We ran rev-vdW-DF2 on CH3OH adsorbed on Ir(211) precovered with 1.6 hfac per nm² (1.82 nm² cell, hfac: hexafluoroacetylacetonate) (remark: this method missed its lab check on clean surfaces; the clean surface's cell may differ in width) and found that its ΔE_ads relative to the clean surface (positive = weaker adsorption) is -0.62 eV.
We ran harmonic transition-state theory on optB88-vdW//rev-vdW-DF2 on the reaction Ru(C2H5)(Cp)* → Ru(C2H5)* + (Cp)* on Ru(10-11) (remark: the same calculation in rev-vdW-DF2 missed its lab check on barriers; an adsorbate's ring lies on the surface, and has nearly left its metal; the barrier may be too low, as DFT didn't follow the whole path) and found that its log10 kf(200 °C) in s⁻¹ is 11.1, its log10 kf(300 °C) in s⁻¹ is 11.4 and its log10 kf(400 °C) in s⁻¹ is 11.6.
We ran PBE0-D3(BJ)/SMD//B3LYP-D4 with 12 explicit outer waters on [Cr(SO4)(H2O)5]⁺ + SO4²⁻ ⇌ [Cr(SO4)2(H2O)4]⁻ + H2O (aq) (ligand, in any protonation state: sulfate) (remark: the same calculation in ωB97M-V/SMD missed its lab check; the method's mean absolute error on like measurements is 3.3 log units; a structure keeps a stray imaginary mode) and found that its common logarithm of the equilibrium binding constant at 25 °C is 7.0.
We ran r2SCAN meta-GGA on α-In2Se3-type Al2SSe2 QL, atomic order S-Al-Se-Al-Se (bottom first) (polar initial geometry, 4-coordinated metal lower and 6-coordinated metal upper, then relaxed) (remark: not checked against measurements; another form is lower than the polar one) and found that its cell parameter a is 3.690 Å, its vertical centre-to-centre distance between the highest and lowest atoms is 6.08 Å, its vertical position of the middle anion relative to the mean of the two metal heights (positive up) is 0.349 Å, its out-of-plane polarization P_2D (positive upward) is -17.88 pC/m and its voltage of the top-side vacuum with respect to the bottom-side vacuum is -2.019 V.